DFT results

Formula & System & Theory & Remark & Result \\
\hline
N vacancy with added H near the Al$_{2}$O$_{3}$/GaN(0001) interface & N-face GaN(000$\bar{1}$)/Al$_{2}$O$_{3}$, interface no. 2, 6.2 Å on the GaN side & HSE06 & one site in one model; the passivant doesn't stay bonded at the defect; this method missed its lab check & transition level above valence band of GaN (+2/0) 2.20 eV \\
N vacancy near the SiO$_{2}$/polar-GaN interfaces & N-face GaN(000$\bar{1}$)/SiO$_{2}$, interface no. 2, 5.9 Å on the GaN side & HISS & one site in one model; an unsure charge correction; the same calculation in HSE06 missed its lab check & transition level above valence band of GaN (+3/+1) 0.98 eV \\
a Ga vacancy with added H near the interface of Al2SiO5 on GaN(0001) & 3.5 Å into the GaN from interface 1, the Ga face, (0001), of GaN against Al2SiO5 & HSE06 & one site in one model; this method missed its lab check & transition level above valence band of GaN (-1/-2) 1.86 eV \\
N vacancy near the interface of pseudomorphic Al$_{0.25}$Ga$_{0.75}$N on GaN(0001) & 1.0 Å into the Al0.25Ga0.75N from interface 1, the Ga face, (0001), of GaN against Al0.25Ga0.75N & HISS & one site in one model; a metastable level in HSE06; the same calculation in HSE06 missed its lab check & transition level above valence band of GaN (+3/+2) 0.94 eV; transition level above valence band of GaN (+2/+1) 0.87 eV \\
interstitial H near the interface of Si$_{3}$N$_{4}$ with GaN of either polarity & GaN side of interface 1 ((0001) Ga face, adjoining Si$_{3}$N$_{4}$), distance 3.7 Å, bonded neighbors 1 N for charge +1 and 2 Ga for charge -1 & HISS & one site in one model; its depth differs with its charge; the same calculation in HSE06 missed its lab check & transition level above valence band of GaN (+1/-1) 3.31 eV \\
Ga-vacancy defect near the interface of a pseudomorphically strained Al$_{0.5}$Ga$_{0.5}$N epilayer on GaN(0001) & 1.6 Å from interface 1 toward the Al$_{0.5}$Ga$_{0.5}$N interior, Ga-face ((0001)) GaN abutting Al$_{0.5}$Ga$_{0.5}$N, 4 N neighbour shell & r²SCAN & one site in one model; one charge is only metastable; the defect moves or rebonds away from this site; a broken-symmetry spin state; the same calculation in HSE06 missed its lab check & transition level above valence band of GaN (+2/+1) -0.38 eV \\
interstitial O near the interface of HfO2 on GaN(0001) & 4.4 Å into the amorphous HfO2 from interface 2, the N face, (000-1), of GaN against HfO2, bonded to 3 Hf + 1 O at charge 0, bonded to 4 Hf at charge -2 & HSE06 & one site in one model; includes a wider rearrangement of the stack; not converged with the cell's size; this method missed its lab check & transition level above valence band of GaN (0/-2) 1.02 eV; transition level below conduction band of GaN (0/-2) 2.20 eV; transition level above valence band of amorphous HfO2 (0/-2) 1.92 eV; transition level below conduction band of amorphous HfO2 (0/-2) 3.64 eV \\